Calculated properties

| formula | case | theory | remark | quadrupole coupling C_Q of ¹⁷O [MHz] |
|---|---|---|---|---|
| a-InGaZnO4 (low density, 4.75 g/cc) | O atom (bonded to 2 In, 1 Ga and 1 Zn at 2.02 to 2.30 Å), sample 6, generated by quenching, no defect introduced | LAK on r2SCAN geometries | such values missed their lab check; a learned potential made the glass; the sign means little, as η is near 1 | 2.35 |